Simulation summary

formula, system, theory, remark, In 3d5/2 BE shift from the substrate signal [eV]
"In2O3(111) (bixbyite, fluorinated, bridging F at 3.4 nm⁻²)", "surface In atom (bonded to 5 O, and to O of the adsorbate; 1.5 Å below the adsorbate-free surface's top heavy atom) beside reacted acetylacetone (enol) (split into C5H7O2 (on In) and H (on O)), θ = 0.56 nm⁻²", HSE06 ΔSCF on r2SCAN+rVV10 geometries, "its lab check passed, but had no case like this; other products may be lower", 0.63